rVV10 gives trigonal Hg3InGa2Te3I3 (P31m) a bulk modulus of 24 GPa. PET-MAD-S 1.6 (machine-learned potential) predicts that tetragonal V7Ge (I4/mmm) has a bulk modulus of 170 GPa.